Computed values

CSe2 (Pa-3) was studied in HSE06 (remark: doubtful: it includes the strain energy of another functional's geometry), where its relative energy vs. the P42/mnm polymorph equals -10.68 meV/atom. tetragonal CO2 (P4_2/mnm, tetragonal) (P41212 starting geometry) was studied in LDA, where its relative energy vs. the P42/mnm polymorph equals 0.01 meV/atom.